Calculated properties

Task: estimate the r²SCAN result for N substituting for O paired with a Si-on-Hf antisite in hafnon (hafnium orthosilicate) (charge state 0, Cs symmetry) (remark: may depend on the cell's size and k-points).
Answer: mean distance from Si to 3 O neighbours (for the defect's Si) 1.825 Å, bond length N-Si (the shortest at the defect) 1.774 Å and net spin moment 1 μB